(100) orthorhombic SrCaSn surface (Pnma) / DFT-r2SCAN / surface energy per unit area 0.64 J/m^2
(110) full-Heusler Fe$_{2}$MnSi surface / DFT-r2SCAN / surface energy per unit area 2.29 J/m^2
(110) cubic Pr$_{3}$Sn surface (Pm$\bar{3}$m) / DFT-r2SCAN / surface energy per unit area 1.01 J/m^2
(001) monoclinic Cu$_{8}$Mg$_{4}$Ge$_{4}$Te$_{15}$Cl surface (Cm) / DFT-PBEsol / surface energy per unit area 0.33 J/m^2
(11$\bar{2}$0) hexagonal K$_{6}$BeO$_{4}$ surface (P6$_{3}$mc) / r²SCAN+rVV10 / surface energy per unit area 0.35 J/m^2
(103) tetragonal Ca$_{5}$Ni$_{2}$Sb surface (I4/mcm), spin-restricted / DFT-r2SCAN / surface energy per unit area 0.73 J/m^2
(105) T′-La$_{2}$CuO$_{4}$ surface / DFT-r2SCAN (remark: may be polar) / surface energy per unit area 0.97 J/m^2
(001) tetragonal MgZrBi surface (P4/nmm) / DFT-r2SCAN / surface energy per unit area 0.51 J/m^2